formula  space group  functional  remark  result  expt.
Ba$_2$ZnBi$_2$  Ibam  HSE06  -  calculated least direct gap 0.82 eV  -
LaAgO$_2$  R-3m  r²SCAN  -  calculated least direct gap 3.46 eV  -
cubic LiMg2MnH6  Fm-3m  HSE06  -  calculated least direct gap 3.90 eV  -
alpha-gallium nitride  -  HSE06  -  calculated least direct gap 3.20 eV  band gap 3.4 eV (2H)
Y2CuO2Cl3  P3m1  r²SCAN+rVV10  -  calculated least direct gap 1.23 eV  -
CaY$_2$CF$_4$  R-3m  HSE06  -  calculated least direct gap 2.46 eV; density 4.45 g/cm³  -
LiDyO2  Pnma  HSE06  4f levels left out  calculated least direct gap 6.40 eV  -
ScGaO$_3$  P6$_3$/mmc  HSE06  -  calculated least direct gap 4.82 eV  -
SrCuScTe$_3$  Cmcm  HSE06  -  calculated least direct gap 1.21 eV  -
Ba$_2$MgTeO$_6$  Fm-3m  HSE06  -  calculated least direct gap 3.94 eV  -
NaIrS2  R-3m  HSE06  -  calculated least direct gap 2.29 eV  -
ThPtGe  F-43m  HSE06  -  calculated least direct gap 0.95 eV  -
K$_4$Ca(CN$_2$)$_3$  R-3m  HSE06  -  calculated least direct gap 4.55 eV; density 2.25 g/cm³; energy above competing phases -9 meV/atom  -
NaBaSb  P63/mmc  HSE06  -  calculated least direct gap 1.18 eV  -
NbS$_2$Cl$_2$  C2/m  HSE06+D3  -  calculated least direct gap 2.40 eV; density 3.67 g/cm³; energy above competing phases -65 meV/atom  density 3.45 g/cm³ (monoclinic, X-ray density)
KTlCo$_2$O$_4$  I-4  r²SCAN+U  -  calculated least direct gap 0.57 eV  -
ordered Ba$_{0.75}$Sr$_{0.25}$O  R-3m  HSE06  -  calculated least direct gap 3.58 eV  -
potassium iodate  P2$_1$3  HSE06  -  calculated least direct gap 5.46 eV  KIO3 (P1): optical gap 4.02 eV (single crystal, 298 K, optical absorption edge)
Ra$_2$ScGaO$_5$  Cmcm  r²SCAN  -  calculated least direct gap 3.63 eV  -
PbOF  P-4m2  HSE06  -  calculated least direct gap 0.79 eV  -
Y2CF2  P-3m1  HSE06  -  calculated least direct gap 2.15 eV  -
Th$_5$N$_6$H$_2$  R-3m  HSE06  -  calculated least direct gap 2.84 eV  -
ThSi$_2$N$_2$  P-3m1  HSE06  -  calculated least direct gap 0.24 eV  -
InAlS$_3$  Cmc2$_1$  HSE06  -  calculated least direct gap 3.11 eV  -
FeOCl  Pmmn  r²SCAN+U+rVV10  -  calculated least direct gap 2.16 eV  -
YAlS$_3$  Pnma  HSE06  -  calculated least direct gap 3.48 eV  -
B3 magnesium selenide  -  HSE06  -  calculated least direct gap 3.67 eV  band gap 4.05 eV (zinc blende, 300 K)
wolframite indium tantalate  -  HSE06  -  calculated least direct gap 5.50 eV  -
CsYZn2Se4  C2/m  HSE06  -  calculated least direct gap 3.18 eV  -
KNbTe$_2$  P6$_3$/mmc  HSE06  -  calculated least direct gap 0.96 eV  -
CsMoO$_3$(OH)  P2$_1$/c  r²SCAN  -  calculated least direct gap 4.63 eV  -
Cs3As5O9  P31m  r²SCAN  -  calculated least direct gap 3.75 eV  -